Simulation summary

| compound | space group | system | functional | computed direct band gap [eV] |
|---|---|---|---|---|
| HfTi3O8 | Cmmm, orthorhombic | -3% (100) biaxial strain | GFN1-xTB (tight binding) | 1.492 |
| MgB2C2 | P-3m1, trigonal | - | HSE06@PBE | 3.811 |